Computed values

When a Ga atom (with a share of the trapped electrons; neighbours O at 1.85, 1.86 and 1.88 Å; nearest metal In at 2.69 Å; 1.16 Å from the defect) at an O vacancy (charge 0; the missing O was bonded to 2 In and 1 Ga; nearest metals Ga at 1.2 Å, In at 1.8 Å, In at 2.6 Å, Ga at 3.3 Å and Zn at 3.6 Å) in amorphous InGaZnO4 of low density (5.53 g/cm³) is calculated with HSE06 on r²SCAN geometries (remark: such values missed their lab check; a learned potential made the glass), the ⁷¹Ga QCC (C_Q) is 10.0 MHz and the quadrupolar asymmetry parameter ηQ is 0.66.